First-principles data

VASP (mBJ) gives a wurtzite (2H) GaN layer 25 µm thick with a dopant density of 2 × 10^15 cm^-3 a breakdown voltage of 4580 V, a peak field at breakdown of 2.32 MV/cm and a field at which electrons ionise 10⁴ times per cm of 4.12 MV/cm.
VASP (PBE) gives a 2.6-µm-thick 3C-AlN drift layer with a doping concentration of 1 × 10¹⁶ cm⁻³ a breakdown voltage of 774 V, a peak field at breakdown of 3.26 MV/cm, a log10 of the tunnelling current at breakdown of -10.3 A/cm² and a field at which electrons ionise 10⁴ times per cm of 24.6 MV/cm.
PBE bands corrected to HSE06 with PBE electron-phonon scattering, in energy-diffusion and device equations gives AlGaN₂ (wurtzite, doping 1.2E+16 cm⁻³, layer thickness 20 µm) a breakdown voltage of 2720 V and a peak field at breakdown of 3.68 MV/cm.
PBE bands corrected to HSE06 with PBE electron-phonon scattering, in energy-diffusion and device equations predicts that 4H-BAs (thickness 20 µm, doping 3.7e15 cm⁻³) has a breakdown voltage of 576 V and a peak field at breakdown of 0.865 MV/cm.
VASP (mBJ) gives 0.6 µm of GaAs, doped to 1e15 cm⁻³ a breakdown voltage of 21.4 V, an electrons' drift velocity at breakdown of 0.498 10⁷ cm/s and a field at which holes ionise 10⁴ times per cm of 0.341 MV/cm.
VASP (PBE) gives 1 µm of GaP, doped to 3e16 cm⁻³ a breakdown voltage of 36.0 V, an electrons' ionisation threshold of 2.74 eV and an electrons' drift velocity at breakdown of 0.698 10⁷ cm/s.
Quantum ESPRESSO (PBE) predicts that a wurtzite (2H) SiC layer 8 µm thick with a dopant density of 2 × 10^15 cm^-3 has a breakdown voltage of 1050 V, an electrons' drift velocity at breakdown of 1.26 10⁷ cm/s and a holes' ionisation threshold of 3.59 eV.
VASP (PBE) gives GaIn₃As₂P₂ with a thickness of 0.8 µm and a doping concentration of 1 × 10¹⁵ cm⁻³ a breakdown voltage of 18.5 V, a log10 of the tunnelling current at breakdown of 5.96 A/cm², an electrons' ionisation threshold of 2.36 eV, an electrons' drift velocity at breakdown of 0.563 10⁷ cm/s and a field at which holes ionise 10⁴ times per cm of 0.235 MV/cm.
VASP (mBJ) gives 10 µm of 2H-C, doped to 1e16 cm⁻³ a breakdown voltage of 1930 V and an electrons' drift velocity at breakdown of 1.45 10⁷ cm/s.
VASP (PBE) predicts that In₂AsP with a thickness of 0.8 µm and a doping concentration of 1 × 10¹⁵ cm⁻³ has a breakdown voltage of 12.8 V, a log10 of the tunnelling current at breakdown of 6.64 A/cm², an electrons' ionisation threshold of 2.48 eV, an electrons' drift velocity at breakdown of 0.664 10⁷ cm/s and a field at which holes ionise 10⁴ times per cm of 0.201 MV/cm.
VASP (PBE) gives 4 µm of 3C-BN, doped to 4e15 cm⁻³ a breakdown voltage of 1540 V, a peak field at breakdown of 4.05 MV/cm and a holes' ionisation threshold of 6.45 eV.
diode avalanche simulation with ionisation coefficients from HSE06-matched PBE bands and PBE phonons gives AlGaAs₂ with a thickness of 1.55 µm and a doping concentration of 1 × 10¹⁵ cm⁻³ a breakdown voltage of 56.9 V.
diode avalanche simulation with ionisation coefficients from HSE06-matched PBE bands and PBE phonons predicts that Al₃GaAs₄ (thickness 1.4 µm, doping 2e16 cm⁻³) has a breakdown voltage of 48.4 V.
VASP (mBJ) predicts that Al₃GaAs₂Sb₂ with a thickness of 0.96 µm and a doping concentration of 1 × 10¹⁵ cm⁻³ has a breakdown voltage of 35.3 V, a log10 of the tunnelling current at breakdown of -17.8 A/cm², an electrons' ionisation threshold of 2.70 eV and an electrons' drift velocity at breakdown of 0.488 10⁷ cm/s.
VASP (mBJ) gives Al₃InP₄ with a thickness of 1.05 µm and a doping concentration of 1 × 10¹⁵ cm⁻³ a breakdown voltage of 76.1 V, an electrons' ionisation threshold of 3.56 eV and an electrons' drift velocity at breakdown of 0.626 10⁷ cm/s.
VASP (mBJ) predicts that a cubic (3C) Al₃InN₄ layer with a thickness of 20 µm and a doping density of 2 × 10¹⁵ cm⁻³ has a breakdown voltage of 5150 V, a peak field at breakdown of 2.97 MV/cm, a log10 of the tunnelling current at breakdown of -13.5 A/cm², a field at which electrons ionise 10⁴ times per cm of 3.47 MV/cm and an electrons' drift velocity at breakdown of 0.959 10⁷ cm/s.
VASP (mBJ) predicts that a 10-µm-thick 3C-SiC drift layer with a doping concentration of 4 × 10¹⁶ cm⁻³ has a breakdown voltage of 216 V and a holes' ionisation threshold of 3.68 eV.
VASP (mBJ) predicts that InP with a thickness of 0.7 µm and a doping concentration of 1 × 10¹⁵ cm⁻³ has a breakdown voltage of 36.4 V, a log10 of the tunnelling current at breakdown of -17 A/cm², an electrons' ionisation threshold of 3.29 eV, an electrons' drift velocity at breakdown of 0.559 10⁷ cm/s and a field at which holes ionise 10⁴ times per cm of 0.437 MV/cm.
diode avalanche simulation with ionisation coefficients from HSE06-matched PBE bands and PBE phonons predicts that 1 µm of Ga2AsP, doped to 1e15 cm⁻³ has a breakdown voltage of 43.5 V.